{"formula": "Heusler ErPd₂Sn", "xc": "r2SCAN", "interband ε2 (3 eV)": 6.0, "interband ε2 (5 eV)": 10}
{"formula": "Al₃IrTa₂", "sg": "P6₃/mmc, hexagonal", "xc": "r2SCAN", "volume [Å³ per atom]": 15}